Simulation summary

compound & symmetry & functional & formation energy [eV per atom] \\
\hline
YAuZn & Pnma & PET-OMAD-S (machine-learned potential) & -0.70 \\
Ag5FBr4 & I4/mmm & DFT-r2SCAN & -0.61 \\